With r2SCAN+rVV10, we obtain for a surface Si atom (bonded to 3 N, and to C of the adsorbate; 0.2 Å below the adsorbate-free surface's top heavy atom) beside reacted SiH(NMe2)3 (split into C6H18N3Si (on N and Si) and H (on N)) on bare (0001)-oriented β-Si3N4 surface (adsorbed at a surface density of 0.67 × 10¹⁴ per cm²) (remark: the surface is metastable, as it has a lower form; other products may be lower) a Si-N bond length (min) of 1.62 Å, a largest bond length d(Si–N) of 1.85 Å and an interatomic distance of the Si-C bond (substrate to adsorbate) of 1.88 Å.
With rev-vdW-DF2, we obtain for the reaction Co(tmeda)* → Co(CH3N(CH3)CH2CHN(CH3)CH3)* + H* on Co/Si-terminated CoSi2(110) (tmeda: tetramethylethylenediamine) a carbon-hydrogen distance in the activated complex (bond being broken) of 1.77 Å, a TS imaginary mode frequency with a frozen slab (absolute value) of 755 1/cm, a net QTAIM charge on the adsorbate in the transition state of 0.04 e and a ΔE_ZPE‡ for the forward reaction of -0.21 eV.
Calculations on a lone Si atom on a single substrate-free layer of pristine 2D h-BN with transition-state theory on HSE06-D3(BJ) on r2SCAN+rVV10 geometries (remark: not checked against measurements; bonds of the sheet break open; the atom probably desorbs more easily than it passes; assumes that the spin changes freely; rough, by a factor of ten or more; no tunnelling) yield a log_10[k(25 °C)/s⁻¹] for crossing the sheet-penetration barrier from the site where it lands of -85.7 and a log_10[k(400 °C)/s⁻¹] for crossing the sheet-penetration barrier from the site where it lands of -31.7.
With DFT-HSE06, we obtain for the complex formed by a H interstitial defect and a S substitutional on O (H(i)–S(O)) in monoclinic hafnium oxide (global-minimum configuration found for each charge state) (remark: not checked against measurements) an Ω_rel for q = +1 with EF at the valence-band maximum of 5.1 Å^3, a ΔV_rel (q = +1, EF = EC) of 5.2 Å^3, a biaxial strain coefficient of the formation energy ((001) plane, tensile strain positive) in charge state +1, Fermi energy at the valence-band maximum of -291 meV/% and a strain derivative of the defect formation energy under uniaxial tension along [100], charge state +1, Fermi level at the VBM of 1 meV/%.
Calculations on the third intermediate in the aqueous cleavage of the Si-N bond of Si(OSiH3)(NH2)2-NHSiH3 (a cluster model of silicon oxynitride) by H3PO4 with H3O⁺ (3 further explicit waters, etchant at 1 mol/L, its parts already together, associative path; at this point: adduct) with B3LYP-D4/C-PCM yield a Si–N(leaving group) distance of 1.773 Å.
With ωB97M-V/SMD//B3LYP-D4, we obtain for Si(OH)2F-OH + H2O (H3PO4-assisted) in water, Si-O bond cleavage (3 added explicit waters, c(etchant) = 1 mol/L, along the associative path) (remark: this method missed its lab check) an electronic part (gas phase) of the Gibbs activation barrier at 25 °C of -65.9 kJ/mol, a continuum solvation contribution to the Gibbs energy of activation at 25 °C of 46.8 kJ/mol, a ΔZPE term of the free-energy barrier ΔG‡ at 25 °C of 14.6 kJ/mol, a thermal enthalpy term ΔH‡_therm of the Gibbs energy of activation at 25 °C of -6.8 kJ/mol and a −TΔS‡ at 25 °C of 67.3 kJ/mol.
Calculations on an O atom (bonded to 1 In and 2 Ga; 3.73 Å from the defect) at interstitial H (charge +1; as a hydroxyl; nearest metals Ga at 2.4 Å, Ga at 2.6 Å, In at 2.6 Å, Zn at 2.8 Å and In at 3.3 Å) in amorphous 1:4:1 indium-gallium-zinc oxide with LAK on r2SCAN geometries (remark: such values missed their lab check; a learned potential made the glass; includes a lasting rearrangement of the glass) yield a C_Q(¹⁷O) of 5.34 MHz.
Calculations on a surface Co atom (bonded to 9 Co, and to C of the adsorbate; 0.2 Å above the adsorbate-free surface's top heavy atom) beside intact adsorbed MgCp2 on bare Co(0001) (coverage 1.19 per nm²) with PBEsol ΔSCF on r2SCAN+rVV10 geometries (remark: its lab check passed, but had no case like this; partly dissociated, with a bond stretched by over 18%; at best metastable, as a reacted form is lower; about the mean of a spin-split line) yield a ΔBE(Co 2p3/2) vs. the substrate peak of -0.21 eV.
With PBEsol on HSE06 geometries, we obtain for the complex formed by a Cu interstitial defect and a Ga substitutional on Al (Cu(i)–Ga(Al)) in corundum (alumina) (charge +2, spin 1/2, about C1 symmetry, nucleus: O with 4 Al at 1.89 to 2.07 Å and 1 Cu at 2.04 Å, 2.04 Å from the atom with the most spin) an isotropic hyperfine interaction with the oxygen-17 nucleus of -3.60 MHz, a ¹⁷O anisotropic HFCC A_aniso (A∥ = A_iso + 2A_aniso) of -4.67 MHz, a ¹⁷O quadrupolar coupling constant CQ of 2.03 MHz and an atomic spin population (Voronoi partitioning) of 0.021 electrons.
With PBE0-D3(BJ)//ωB97X-D3(BJ), we obtain for the gas-phase dissociative electron attachment e⁻ + PdCpH → PdH⁻ + Cp (remark: not checked against measurements) a thermochemical threshold Eth(0 K) of 0.82 eV.
With HSE06 (relaxed in HSE06) + transition-state theory with r2SCAN prefactors, we obtain for molecular H2 trapped interstitially in an amorphous In/Ga/Zn oxide, In:Ga:Zn = 1:1:2 (mean over sites beside voids) (remark: a learned potential made the glass; not checked against measurements) a log10 of the lowest-energy-barrier H2 hop rate per second at 100 °C (charge 0) of -0.1.
Calculations on fluorine in-diffusion at W(100) (1.2 F/nm², most stable site at depth ≤ 2.15 Å → most stable site at 2.15–4.3 Å depth) with RPBE + harmonic transition-state theory on rescaled rev-vdW-DF2 geometries and vibrations (remark: not checked against measurements) yield a base-10 logarithm of the rate constant in s⁻¹ at 200 °C of 3.0, a base-10 logarithm of the rate constant in s⁻¹ at 300 °C of 4.6 and a base-10 logarithm of the rate constant in s⁻¹ at 400 °C of 5.6.